First-principles data

Within DFT (r2SCAN), CuCo2O4 in Imma is found to have a rigidity modulus of 77 GPa and a Young's modulus E of 205 GPa. Within DFT (r2SCAN), In9Cu11 in P2/m, No. 10 is found to have a rigidity modulus of 46 GPa and a Young's modulus E of 120 GPa. Within DFT (r2SCAN), InHf6N in R-3, No. 148 is found to have a rigidity modulus of 61 GPa and a Young's modulus E of 158 GPa. CsMgScTe3 in Cmcm was studied in r2SCAN+rVV10, where its rigidity modulus equals 16 GPa and its Young's modulus E equals 39 GPa. Within DFT (r2SCAN), CuPtBa2 in R3m, No. 160 is found to have a rigidity modulus of 7 GPa and a Young's modulus E of 18 GPa. AlLa3C3 in Pmma, No. 51 was studied in r2SCAN+rVV10, where its rigidity modulus equals 34 GPa and its Young's modulus E equals 86 GPa. Within DFT (r2SCAN), PdBaP2O7 in Pnma, No. 62 is found to have a rigidity modulus of 22 GPa and a Young's modulus E of 55 GPa. Within DFT (r2SCAN), RhHfGe in P-62m, No. 189 is found to have a rigidity modulus of 82 GPa and a Young's modulus E of 216 GPa.